Relaxed structures from a DFT study of Sb on Ga's site in GaSb (F-43m)

They can include metastable forms and reference structures, such as a clean host or a free molecule. Learned potentials proposed many of the starting structures, and made any amorphous part.

A periodic cell (Ga127Sb129, charge +2), relaxed in r2SCAN:
256
Lattice="-12.2643 12.2643 12.2643 12.2643 -12.2643 12.2643 12.2643 12.2643 -12.2643" pbc="T T T"
Sb 10.731 10.733 -10.73
Ga 9.2 9.206 -9.195
Ga 9.2 15.323 -9.202
Sb 10.734 7.673 -7.665
Sb 7.665 10.734 -7.665
Sb 10.731 13.795 -7.666
Sb 7.667 16.851 -7.663
Ga 15.336 6.136 -6.131
Ga 9.213 6.152 -6.116
Ga 6.135 9.206 -6.13
Ga 12.267 9.204 -6.131
Ga 9.197 12.267 -6.133
Ga 6.128 15.323 -6.13
Sb 4.588 4.612 -4.586
Sb 10.736 4.605 -4.593
Sb 7.665 7.673 -4.595
Sb 13.797 7.665 -4.601
Sb 4.599 10.733 -4.599
Sb 10.729 10.731 -4.601
Sb 7.664 13.795 -4.599
Sb 4.598 16.856 -4.595
Ga 3.067 3.064 -3.054
Ga 15.336 3.067 -3.062
Ga 6.141 6.141 -3.057
Ga 12.27 6.138 -3.06
Ga 3.072 9.197 -3.07
Ga 9.199 9.204 -3.062
Ga 6.131 12.264 -3.066
Ga 3.064 15.324 -3.062
Ga 9.191 15.332 -3.07
Ga 6.122 18.387 -3.057
Ga 9.213 3.082 -3.046
Ga 3.05 21.447 -3.046
Sb 4.596 1.535 -1.521
Sb 10.734 1.533 -1.525
Sb 16.864 1.531 -1.533
Sb 22.993 1.533 -1.531
Sb 1.532 4.599 -1.531
Sb 7.665 4.603 -1.525
Sb 13.797 4.597 -1.533
Sb 19.929 4.591 -1.537
Sb 4.599 7.667 -1.531
Sb 10.728 7.665 -1.533
Sb 16.853 7.652 -1.546
Sb 1.54 10.731 -1.537
Sb 7.663 10.732 -1.533
Sb 13.784 10.721 -1.546
Sb 4.6 13.796 -1.533
Sb 10.723 13.798 -1.537
Sb 1.535 16.863 -1.533
Sb 7.664 16.862 -1.531
Sb 4.598 19.926 -1.525
Sb 1.529 22.995 -1.525
Ga 3.063 -0.004 0.008
Ga 9.2 0.003 0.008
Ga 15.33 0.002 0.001
Ga 21.461 -0.003 0.001
Ga 0.003 3.06 -0.001
Ga 6.135 3.068 0.008
Ga 12.267 3.067 0.006
Ga 18.399 3.058 -0.002
Ga 3.072 6.128 -0.001
Ga 9.199 6.136 0.006
Ga 15.332 6.12 0.002
Ga 0.019 9.182 -0.016
Ga 6.134 9.199 0.001
Ga 12.252 9.2 0.002
Ga 3.073 12.261 -0.002
Ga 9.19 12.268 -0.002
Ga 0.011 15.328 0.002
Ga 6.129 15.33 0.001
Ga 3.064 18.393 0.006
Ga -0.004 21.461 0.006
Sb 4.598 -1.534 1.536
Sb 10.731 -1.532 1.535
Sb 16.862 -1.53 1.533
Sb 1.532 1.532 1.535
Sb 7.665 1.533 1.536
Sb 13.797 1.531 1.534
Sb 19.929 1.53 1.533
Sb -1.53 4.591 1.533
Sb 4.599 4.599 1.535
Sb 10.729 4.597 1.533
Sb 16.861 4.587 1.531
Sb 1.54 7.662 1.533
Sb 7.663 7.665 1.534
Sb 13.784 7.652 1.523
Sb -1.502 10.728 1.53
Sb 4.602 10.731 1.533
Sb 10.718 10.729 1.531
Sb 1.545 13.799 1.531
Sb 7.661 13.798 1.533
Sb -1.521 16.876 1.523
Sb 4.6 16.863 1.534
Sb 1.534 19.931 1.533
Ga 3.066 -3.066 3.069
Ga 9.197 -3.066 3.064
Ga 15.328 -3.058 3.063
Ga -0.001 0 3.066
Ga 6.131 0 3.066
Ga 12.264 0 3.066
Ga 18.396 0 3.066
Ga 3.066 3.065 3.064
Ga 9.197 3.065 3.069
Ga 15.328 3.058 3.07
Ga 0.008 6.123 3.056
Ga 6.131 6.132 3.066
Ga 12.254 6.123 3.076
Ga 18.396 6.104 3.066
Ga 15.28 9.148 3.121
Ga 3.073 9.196 3.063
Ga 9.19 9.196 3.07
Ga 0.028 12.264 3.066
Ga 6.131 12.264 3.066
Ga 12.235 12.264 3.066
Ga 3.073 15.332 3.07
Ga 9.19 15.332 3.063
Ga -3.017 15.38 3.121
Ga 0.009 18.406 3.076
Sb 4.599 -4.599 4.597
Sb 10.729 -4.597 4.599
Sb 16.861 -4.587 4.601
Sb 1.532 -1.532 4.597
Sb 7.665 -1.534 4.596
Sb 13.797 -1.531 4.598
Sb 4.598 1.533 4.596
Sb 10.731 1.532 4.597
Sb 16.862 1.53 4.6
Sb 1.534 4.597 4.599
Sb 7.664 4.599 4.597
Sb 13.793 4.591 4.6
Sb 16.859 7.633 4.603
Sb -1.521 7.652 4.609
Sb 4.6 7.665 4.598
Sb 10.723 7.662 4.6
Sb 1.545 10.729 4.601
Sb 7.661 10.731 4.6
Sb 13.765 10.728 4.603
Sb -1.502 13.801 4.603
Sb 4.602 13.798 4.6
Sb 10.718 13.799 4.601
Sb -4.596 16.895 4.603
Sb 1.54 16.867 4.6
Sb 7.663 16.863 4.598
Sb -4.488 10.62 4.711
Ga 15.332 -6.12 6.13
Ga 6.135 -3.068 6.125
Ga 12.267 -3.068 6.126
Ga 3.063 0.003 6.125
Ga 9.2 -0.004 6.125
Ga 15.33 -0.003 6.132
Ga -0.004 3.067 6.126
Ga 6.128 3.068 6.125
Ga 12.26 3.06 6.134
Ga -3.069 6.12 6.13
Ga 3.064 6.136 6.126
Ga 9.191 6.128 6.134
Ga 15.314 6.113 6.148
Ga 0.011 9.2 6.13
Ga 6.129 9.199 6.132
Ga 12.244 9.182 6.148
Ga 3.073 12.268 6.134
Ga 9.19 12.261 6.134
Ga 0.019 15.346 6.148
Ga 6.134 15.33 6.132
Ga -3.017 12.319 6.182
Ga -6.078 15.38 6.182
Sb 10.728 -7.665 7.665
Sb 7.665 -4.603 7.658
Sb 13.797 -4.597 7.665
Sb 4.596 -1.535 7.653
Sb 10.734 -1.534 7.658
Sb 1.529 1.533 7.658
Sb 7.667 1.535 7.653
Sb 13.798 1.533 7.664
Sb -1.534 4.597 7.665
Sb 4.598 4.603 7.658
Sb 10.731 4.599 7.663
Sb -4.59 7.652 7.678
Sb 1.535 7.665 7.665
Sb 7.664 7.667 7.664
Sb 13.791 7.659 7.671
Sb -7.67 10.728 7.697
Sb -1.521 10.721 7.678
Sb 4.6 10.732 7.665
Sb 10.723 10.731 7.669
Sb -4.596 13.801 7.697
Sb 1.54 13.798 7.669
Sb 7.663 13.796 7.665
Sb 4.599 16.862 7.664
Ga 6.141 -6.141 9.189
Ga 12.27 -6.138 9.192
Ga 3.067 -3.064 9.186
Ga 9.213 -3.082 9.179
Ga -0.01 0.01 9.189
Ga 6.131 0 9.17
Ga 12.273 -0.01 9.189
Ga 3.05 3.082 9.179
Ga 9.196 3.064 9.186
Ga -0.007 6.138 9.192
Ga 6.122 6.141 9.189
Ga 12.257 6.126 9.205
Ga -3.069 9.2 9.21
Ga 3.064 9.204 9.195
Ga 9.191 9.197 9.202
Ga -6.133 12.264 9.227
Ga 0.009 12.274 9.208
Ga 6.131 12.264 9.198
Ga 12.254 12.254 9.208
Ga 9.199 15.324 9.195
Sb 10.736 -4.605 10.726
Sb 7.668 -1.537 10.699
Sb 4.595 1.537 10.699
Sb 10.744 1.543 10.718
Sb 1.527 4.605 10.726
Sb 7.675 4.612 10.718
Sb -1.534 7.665 10.734
Sb 4.598 7.673 10.728
Sb 10.731 7.667 10.731
Sb -4.598 10.729 10.744
Sb 1.534 10.731 10.733
Sb 7.664 10.733 10.731
Ga 9.213 -6.152 12.249
Ga 6.186 -3.116 12.214
Ga 9.248 -0.055 12.214
Ga 3.015 0.055 12.214
Ga -0.02 3.082 12.249
Ga 6.077 3.116 12.214
Ga 3.05 6.152 12.249
Ga -3.073 6.136 12.263
Ga 9.196 6.144 12.266
Ga -6.136 9.196 12.272
Ga -0.004 9.204 12.263
Ga 6.128 9.206 12.262
Sb 4.487 -1.645 13.686
Sb 7.776 1.644 13.686
Sb 7.668 -4.631 13.794
Sb 1.5 1.537 13.794
Sb -1.541 4.603 13.797
Sb 4.595 4.631 13.794
Sb -4.601 7.665 13.799
Sb 1.529 7.673 13.797
Sb 7.667 7.677 13.795
Ga 9.248 -3.116 15.276
Sb 6.132 0 15.331
Ga 3.015 3.116 15.276
Ga -6.133 6.132 15.331
Ga -0.01 6.141 15.321
Ga 6.131 6.16 15.331
Sb 1.519 4.612 16.874
Sb 4.487 1.644 16.975
Ga 6.077 -3.116 18.447
Ga 3.015 -0.055 18.447
Ga -0.013 3.064 18.395
Ga -3.065 6.128 18.39
Sb 1.519 1.543 19.943

A periodic cell (Ga127Sb129, charge +1, net moment 1 μB), relaxed in r2SCAN:
256
Lattice="-12.2643 12.2643 12.2643 12.2643 -12.2643 12.2643 12.2643 12.2643 -12.2643" pbc="T T T"
Sb 10.731 10.733 -10.73
Ga 9.199 9.203 -9.196
Ga 9.2 15.326 -9.2
Sb 10.733 7.67 -7.665
Sb 7.667 16.856 -7.663
Ga 9.207 6.144 -6.123
Ga 15.334 6.133 -6.132
Ga 6.134 9.203 -6.13
Ga 12.265 9.203 -6.132
Ga 9.193 12.266 -6.137
Ga 6.129 15.326 -6.13
Sb 4.592 4.622 -4.576
Sb 10.733 4.602 -4.596
Sb 7.665 7.67 -4.596
Sb 13.796 7.664 -4.602
Sb 4.599 10.733 -4.599
Sb 10.723 10.732 -4.607
Sb 7.664 13.796 -4.599
Sb 4.598 16.859 -4.596
Ga 3.066 3.066 -3.057
Ga 9.207 3.075 -3.054
Ga 15.334 3.066 -3.065
Ga 12.267 6.135 -3.063
Ga 18.401 6.116 -3.082
Ga 3.07 9.198 -3.067
Ga 9.198 9.203 -3.065
Ga 6.132 12.265 -3.066
Ga 12.247 12.27 -3.082
Ga 3.066 15.326 -3.064
Ga 9.193 15.331 -3.067
Ga 3.056 21.453 -3.054
Ga 6.137 6.148 -3.05
Ga 6.126 18.38 -3.049
Sb 16.856 7.642 -1.556
Sb 13.774 10.724 -1.556
Sb 4.597 1.535 -1.525
Sb 10.733 1.533 -1.528
Sb 16.864 1.532 -1.533
Sb 22.987 1.533 -1.525
Sb 1.532 4.6 -1.529
Sb 7.665 4.602 -1.528
Sb 13.796 4.596 -1.534
Sb 19.929 4.594 -1.536
Sb 4.599 7.673 -1.525
Sb 10.727 7.664 -1.534
Sb 1.537 10.731 -1.536
Sb 7.663 10.732 -1.532
Sb 4.6 13.797 -1.532
Sb 10.726 13.798 -1.535
Sb 1.536 16.864 -1.533
Sb 7.664 16.855 -1.524
Sb 4.598 19.927 -1.528
Sb 1.53 22.996 -1.528
Ga 3.064 -0.002 0.005
Ga 9.199 0.002 0.005
Ga 15.335 0.001 0.005
Ga 21.457 -0.001 0.005
Ga 0.001 3.062 0
Ga 6.134 3.068 0.005
Ga 12.265 3.066 0.004
Ga 18.398 3.062 -0.002
Ga 3.07 6.131 0
Ga 9.198 6.133 0.004
Ga 15.33 6.123 0
Ga 0.012 9.189 -0.009
Ga 6.133 9.203 0.005
Ga 12.255 9.198 0
Ga 3.07 12.262 -0.001
Ga 9.193 12.266 -0.001
Ga 0.008 15.33 0
Ga 6.13 15.326 0.006
Ga 3.065 18.395 0.005
Ga -0.002 21.463 0.005
Sb 4.601 -1.531 1.535
Sb 10.73 -1.532 1.535
Sb 16.865 -1.532 1.535
Sb 1.533 1.532 1.535
Sb 7.662 1.531 1.534
Sb 13.797 1.532 1.534
Sb 19.927 1.533 1.535
Sb -1.531 4.594 1.533
Sb 4.6 4.599 1.535
Sb 10.723 4.591 1.533
Sb 16.861 4.591 1.531
Sb 13.774 7.642 1.526
Sb 1.537 7.662 1.533
Sb 7.664 7.665 1.534
Sb -1.514 10.729 1.532
Sb 4.599 10.733 1.536
Sb 10.723 10.729 1.531
Sb 1.54 13.799 1.531
Sb 7.664 13.795 1.536
Sb -1.511 16.886 1.527
Sb 4.6 16.863 1.534
Sb 1.54 19.938 1.534
Ga -3.016 9.147 3.034
Ga 3.07 -3.061 3.068
Ga 9.193 -3.061 3.065
Ga 15.328 -3.062 3.064
Ga -0.001 0 3.067
Ga 6.132 0 3.067
Ga 12.264 0 3.066
Ga 18.396 0 3.066
Ga 3.071 3.061 3.065
Ga 9.193 3.061 3.068
Ga 15.328 3.062 3.068
Ga 0.016 6.116 3.061
Ga 6.132 6.132 3.066
Ga 12.248 6.116 3.071
Ga 18.396 6.113 3.066
Ga 15.279 9.147 3.099
Ga 3.07 9.196 3.064
Ga 9.193 9.196 3.069
Ga 0.018 12.264 3.066
Ga 6.132 12.264 3.066
Ga 12.245 12.264 3.066
Ga 3.07 15.332 3.069
Ga 9.193 15.332 3.065
Ga -3.016 15.381 3.099
Ga 0.015 18.413 3.072
Sb 4.599 -4.599 4.598
Sb 10.723 -4.591 4.599
Sb 16.861 -4.591 4.602
Sb 1.532 -1.532 4.598
Sb 7.662 -1.531 4.599
Sb 13.797 -1.532 4.599
Sb 19.927 -1.532 4.597
Sb -1.534 1.532 4.599
Sb 4.601 1.531 4.599
Sb 10.731 1.532 4.598
Sb 16.865 1.532 4.597
Sb 1.541 4.591 4.599
Sb 7.664 4.599 4.598
Sb 13.794 4.594 4.599
Sb -1.511 7.642 4.606
Sb 16.861 7.645 4.601
Sb 4.6 7.665 4.599
Sb 10.726 7.662 4.599
Sb 1.54 10.729 4.601
Sb 7.664 10.733 4.597
Sb 13.777 10.73 4.601
Sb -1.514 13.799 4.601
Sb 4.599 13.795 4.597
Sb 10.723 13.799 4.601
Sb -4.598 16.883 4.601
Sb 1.537 16.866 4.599
Sb -4.46 10.591 4.74
Ga 15.33 -6.123 6.133
Ga 6.133 -3.068 6.128
Ga 12.265 -3.066 6.128
Ga 3.064 0.002 6.128
Ga 9.2 -0.002 6.128
Ga 15.335 -0.001 6.128
Ga -0.002 3.066 6.129
Ga 6.13 3.068 6.129
Ga 12.263 3.062 6.132
Ga -3.067 6.123 6.133
Ga 3.066 6.133 6.129
Ga 9.194 6.131 6.132
Ga 15.32 6.12 6.142
Ga 0.008 9.198 6.133
Ga 6.13 9.203 6.128
Ga 12.252 9.189 6.142
Ga 3.07 12.266 6.134
Ga 9.194 12.262 6.134
Ga 0.011 15.339 6.142
Ga 6.133 15.325 6.128
Ga -6.165 9.147 6.184
Ga -3.016 12.296 6.183
Ga -6.1 15.381 6.183
Sb 10.728 -7.664 7.666
Sb 7.665 -4.602 7.661
Sb 13.796 -4.596 7.666
Sb 4.596 -1.535 7.658
Sb 10.734 -1.533 7.661
Sb 1.529 1.533 7.661
Sb 7.667 1.535 7.658
Sb 13.805 1.533 7.658
Sb -1.533 4.596 7.667
Sb 4.599 4.602 7.661
Sb 10.732 4.6 7.662
Sb -4.593 7.642 7.689
Sb 1.536 7.664 7.667
Sb 7.665 7.673 7.658
Sb 13.794 7.662 7.669
Sb -7.668 10.729 7.685
Sb -1.511 10.724 7.689
Sb 4.6 10.732 7.665
Sb 10.726 10.731 7.668
Sb -4.598 13.799 7.685
Sb 1.537 13.797 7.668
Sb 7.664 13.797 7.665
Sb 4.598 16.855 7.657
Ga 12.267 -6.136 9.195
Ga 3.065 -3.066 9.19
Ga 9.207 -3.075 9.187
Ga 6.132 0 9.18
Ga 12.28 -0.005 9.183
Ga 3.056 3.076 9.187
Ga 9.198 3.066 9.19
Ga -0.004 6.136 9.195
Ga 6.126 6.148 9.183
Ga 12.26 6.129 9.202
Ga -3.067 9.198 9.207
Ga 3.066 9.202 9.197
Ga 9.194 9.198 9.2
Ga -6.133 12.264 9.218
Ga 0.015 12.269 9.215
Ga 6.132 12.264 9.198
Ga 12.248 12.259 9.215
Ga 9.198 15.326 9.197
Sb 10.734 -4.602 10.729
Sb 7.666 -1.535 10.712
Sb 4.597 1.535 10.712
Sb 10.754 1.54 10.709
Sb 1.529 4.602 10.729
Sb 7.672 4.622 10.709
Sb -1.533 7.664 10.735
Sb 4.599 7.67 10.729
Sb 10.732 7.669 10.731
Sb -4.598 10.729 10.74
Sb 1.54 10.731 10.74
Sb 7.664 10.733 10.732
Ga 6.164 -3.117 12.213
Ga 3.014 0.032 12.214
Ga 9.249 -0.033 12.214
Ga 6.099 3.117 12.214
Ga 9.207 -6.144 12.255
Ga -0.013 3.076 12.256
Ga -3.071 6.133 12.265
Ga 3.056 6.144 12.256
Ga 9.198 6.141 12.265
Ga -6.135 9.196 12.269
Ga -0.002 9.202 12.265
Ga 6.13 9.203 12.263
Sb 4.458 -1.673 13.657
Sb 7.805 1.673 13.658
Sb 7.666 -4.619 13.796
Sb 1.513 1.535 13.796
Sb -1.538 4.602 13.798
Sb 4.597 4.619 13.796
Sb -4.601 7.666 13.799
Sb 1.53 7.67 13.798
Sb 7.667 7.673 13.796
Sb 6.132 0 15.331
Ga 3.015 3.117 15.298
Ga -6.133 6.132 15.331
Ga -0.016 6.148 15.326
Ga 6.132 6.151 15.331
Sb -4.601 4.599 16.863
Sb 1.51 4.622 16.871
Sb 4.459 1.673 17.004
Ga 3.015 -0.033 18.448
Ga -0.009 3.066 18.397
Ga -3.067 6.131 18.393
Sb 1.51 1.54 19.953

A periodic cell (Ga127Sb129), relaxed in r2SCAN:
256
Lattice="-12.2643 12.2643 12.2643 12.2643 -12.2643 12.2643 12.2643 12.2643 -12.2643" pbc="T T T"
Sb 10.731 10.732 -10.73
Ga 9.2 9.2 -9.197
Sb 10.733 7.668 -7.665
Sb 7.667 16.859 -7.663
Ga 9.202 6.139 -6.127
Ga 15.333 6.131 -6.133
Ga 6.133 9.2 -6.13
Ga 12.263 9.201 -6.133
Ga 9.189 12.265 -6.14
Ga 6.131 15.329 -6.13
Sb 4.594 4.629 -4.569
Sb 10.732 4.6 -4.598
Sb 7.664 7.668 -4.596
Sb 13.796 7.664 -4.603
Sb 4.599 10.732 -4.599
Sb 10.718 10.732 -4.612
Sb 7.664 13.797 -4.599
Sb 4.599 16.861 -4.596
Ga 3.064 3.068 -3.06
Ga 9.202 3.071 -3.059
Ga 15.333 3.065 -3.067
Ga 21.461 3.063 -3.065
Ga 12.265 6.133 -3.065
Ga 18.398 6.111 -3.087
Ga 3.068 9.199 -3.065
Ga 9.197 9.201 -3.067
Ga 15.328 9.197 -3.071
Ga 6.132 12.264 -3.066
Ga 12.243 12.266 -3.087
Ga 3.067 15.328 -3.067
Ga 9.195 15.329 -3.065
Ga 3.061 21.458 -3.059
Ga 6.133 6.153 -3.045
Ga 6.13 18.376 -3.045
Sb 16.859 7.636 -1.562
Sb 13.767 10.727 -1.562
Sb 4.596 1.535 -1.528
Sb 10.733 1.533 -1.53
Sb 16.864 1.532 -1.533
Sb 22.982 1.532 -1.52
Sb 1.531 4.6 -1.529
Sb 7.664 4.602 -1.53
Sb 13.796 4.595 -1.534
Sb 19.929 4.596 -1.535
Sb 4.599 7.678 -1.52
Sb 10.727 7.664 -1.534
Sb 1.535 10.732 -1.535
Sb 7.664 10.732 -1.533
Sb 4.599 13.797 -1.533
Sb 10.728 13.797 -1.535
Sb 1.536 16.865 -1.534
Sb 7.664 16.851 -1.52
Sb 4.599 19.927 -1.53
Sb 1.53 22.996 -1.53
Ga 3.064 -0.001 0.002
Ga 9.2 0.001 0.002
Ga 15.338 0 0.009
Ga 21.454 0 0.009
Ga -0.001 3.063 0.001
Ga 6.133 3.068 0.002
Ga 12.263 3.065 0.003
Ga 18.397 3.064 -0.002
Ga 3.068 6.133 0.001
Ga 9.197 6.131 0.003
Ga 15.328 6.127 -0.001
Ga 0.006 9.194 -0.004
Ga 6.132 9.207 0.009
Ga 12.258 9.197 -0.001
Ga 3.068 12.263 -0.002
Ga 9.196 12.265 -0.002
Ga 0.005 15.332 -0.001
Ga 6.131 15.322 0.009
Ga 3.067 18.397 0.003
Ga 0 21.464 0.003
Sb 4.603 -1.528 1.532
Sb 10.731 -1.532 1.534
Sb 16.868 -1.534 1.538
Sb 1.533 1.533 1.534
Sb 7.66 1.528 1.532
Sb 13.797 1.532 1.534
Sb 19.924 1.534 1.538
Sb -1.531 4.596 1.534
Sb 4.599 4.599 1.534
Sb 10.718 4.586 1.534
Sb 16.861 4.594 1.531
Sb 13.767 7.636 1.529
Sb 1.535 7.663 1.534
Sb 7.664 7.665 1.534
Sb -1.522 10.732 1.534
Sb 4.597 10.736 1.538
Sb 10.726 10.729 1.531
Sb 1.537 13.8 1.531
Sb 7.666 13.793 1.538
Sb -1.504 16.893 1.529
Sb 4.599 16.863 1.534
Sb 1.545 19.942 1.534
Ga 3.074 -3.058 3.067
Ga 9.189 -3.058 3.066
Ga 15.328 -3.064 3.065
Ga -0.001 0 3.066
Ga 6.132 0 3.066
Ga 12.264 0 3.066
Ga 18.396 0 3.066
Ga -3.065 3.064 3.065
Ga 3.074 3.058 3.066
Ga 9.189 3.058 3.067
Ga 15.328 3.064 3.067
Ga 0.021 6.111 3.065
Ga 6.132 6.132 3.066
Ga 12.243 6.111 3.068
Ga 18.396 6.119 3.066
Ga -3.016 9.147 3.051
Ga 15.279 9.147 3.082
Ga 3.067 9.196 3.065
Ga 9.196 9.196 3.067
Ga 0.012 12.264 3.066
Ga 6.132 12.264 3.066
Ga 12.251 12.264 3.066
Ga 3.068 15.332 3.067
Ga -3.016 15.381 3.082
Ga 0.02 18.418 3.068
Sb 4.599 -4.599 4.599
Sb 10.718 -4.586 4.599
Sb 16.861 -4.594 4.602
Sb 1.533 -1.532 4.599
Sb 7.66 -1.528 4.601
Sb 13.797 -1.532 4.599
Sb 19.924 -1.534 4.595
Sb -1.534 1.532 4.599
Sb 4.603 1.528 4.601
Sb 10.731 1.533 4.599
Sb 16.868 1.534 4.595
Sb 1.545 4.586 4.599
Sb 7.664 4.599 4.599
Sb 13.794 4.596 4.599
Sb -1.504 7.635 4.604
Sb 4.599 7.665 4.599
Sb 10.728 7.663 4.599
Sb 16.863 7.654 4.599
Sb 1.537 10.729 4.602
Sb 7.666 10.736 4.595
Sb 13.786 10.732 4.599
Sb -1.523 13.797 4.599
Sb 4.597 13.793 4.595
Sb 10.726 13.8 4.602
Sb -4.6 16.875 4.599
Sb 1.535 16.866 4.599
Sb -4.442 10.573 4.757
Ga 9.197 -6.131 6.13
Ga 15.328 -6.127 6.134
Ga 6.133 -3.068 6.131
Ga 12.263 -3.065 6.13
Ga 3.064 0.001 6.131
Ga 9.2 -0.001 6.131
Ga 15.338 0 6.124
Ga 0 3.065 6.13
Ga 6.131 3.068 6.131
Ga 12.265 3.063 6.131
Ga -3.065 6.127 6.134
Ga 3.067 6.131 6.13
Ga 9.195 6.133 6.131
Ga 15.325 6.125 6.137
Ga 0.005 9.197 6.134
Ga 6.131 9.207 6.124
Ga 12.257 9.194 6.137
Ga 3.067 12.265 6.134
Ga 9.196 12.263 6.134
Ga 0.006 15.335 6.137
Ga 6.132 15.322 6.124
Ga -6.148 9.147 6.183
Ga -3.016 12.28 6.183
Ga -6.118 15.381 6.183
Sb 10.727 -7.664 7.667
Sb 7.664 -4.602 7.663
Sb 13.796 -4.595 7.667
Sb 4.596 -1.535 7.661
Sb 10.733 -1.533 7.663
Sb 1.53 1.533 7.663
Sb 7.667 1.535 7.661
Sb 13.81 1.532 7.653
Sb -1.532 4.595 7.667
Sb 4.599 4.602 7.663
Sb 10.732 4.6 7.662
Sb -4.595 7.636 7.695
Sb 1.536 7.664 7.667
Sb 7.664 7.678 7.653
Sb 13.796 7.665 7.666
Sb -7.666 10.732 7.677
Sb -1.504 10.727 7.695
Sb 4.599 10.732 7.665
Sb 10.728 10.732 7.668
Sb -4.6 13.797 7.676
Sb 1.535 13.797 7.668
Sb 7.664 13.797 7.665
Sb 4.599 16.851 7.653
Ga 12.265 -6.133 9.197
Ga 9.202 -3.071 9.192
Ga 6.132 0 9.186
Ga 12.285 -0.002 9.178
Ga 3.061 3.071 9.192
Ga 9.199 3.068 9.193
Ga -0.002 6.133 9.197
Ga 12.263 6.131 9.2
Ga 6.13 6.153 9.178
Ga -3.065 9.197 9.204
Ga 3.067 9.201 9.199
Ga 9.195 9.199 9.198
Ga -6.133 12.264 9.211
Ga 0.02 12.266 9.22
Ga 6.132 12.264 9.199
Ga 12.243 12.263 9.22
Sb 10.731 -4.6 10.731
Sb 7.665 -1.533 10.72
Sb 4.599 1.533 10.72
Sb 10.76 1.537 10.702
Sb 1.532 4.6 10.731
Sb 7.669 4.629 10.702
Sb -1.532 7.664 10.736
Sb 4.599 7.668 10.729
Sb 10.732 7.669 10.73
Sb -4.597 10.729 10.736
Sb 1.545 10.732 10.744
Sb 7.664 10.732 10.732
Ga 6.147 -3.117 12.214
Ga 3.015 0.015 12.214
Ga 9.249 -0.015 12.214
Ga 6.116 3.117 12.214
Ga 9.202 -6.139 12.26
Ga -0.007 3.071 12.26
Ga -3.069 6.131 12.266
Ga 3.061 6.139 12.26
Ga 9.199 6.138 12.263
Ga -6.134 9.196 12.267
Ga 0 9.201 12.266
Ga 6.131 9.2 12.263
Sb 4.441 -1.691 13.64
Sb 7.822 1.691 13.64
Sb 7.665 -4.61 13.798
Sb 1.521 1.533 13.798
Sb -1.536 4.602 13.798
Sb 4.599 4.61 13.798
Sb -4.6 7.665 13.798
Sb 1.53 7.668 13.798
Sb 7.667 7.67 13.795
Sb 6.132 0 15.331
Ga -3.069 3.068 15.33
Ga 3.014 3.117 15.315
Ga -6.133 6.132 15.331
Ga 6.132 6.145 15.331
Ga -0.022 6.153 15.329
Sb -4.6 4.599 16.863
Sb 1.503 4.629 16.868
Sb 4.441 1.691 17.022
Ga 3.015 -0.015 18.448
Ga -0.006 3.068 18.398
Sb 1.503 1.538 19.96
